Computed values

## ZrSSe (#11), +1.5% (100) biaxial strain, out-of-plane dimension fixed
LDA results
computed min. direct gap: 0.877 eV

## MgCdZn3S5 (#160), biaxially strained by +1% in the (0001) plane
HSE06 results
computed min. direct gap: 2.896 eV

## Sr3Li2Mg2P4 (P-3m1)
LDA results
computed min. direct gap: 1.704 eV

## Ba2TlNbO6 (#87)
rVV10 results
computed min. direct gap: 1.857 eV

## MgBeZn2O4 (I-42m)
HSE06 results
computed min. direct gap: 3.964 eV

## In2GaP2As (Cm), on the lattice of In2GaP2Sb
HSE12+SOC results
computed min. direct gap: 0.896 eV

## AcAg2BS4 (#23), uniaxial [100] strain of -1.2%
HSE06 results
computed min. direct gap: 1.540 eV

## RbK3Zn2As2H2 (#6), uniaxial [001] strain of -3.6%
GW (G₀W₀@PBEsol) results
computed min. direct gap: 2.744 eV